Computed values

Formula & System & Theory & Closest C-Rh approach [Å] & Bader charge of the C solute [e] & Carbon solute atomic volume from Voronoi tessellation [Å3] \\
\hline
C interstitial at the asymmetric Σ75 (3 -4 0)/(2 -11 10) grain boundary in fcc Rh (misorientation 52.2°) & site 1 of 141, sorted from most to least stable with an ML potential, 0.92 solute atoms nm⁻² & r2SCAN & 1.99 & -0.58 & 8.9 \\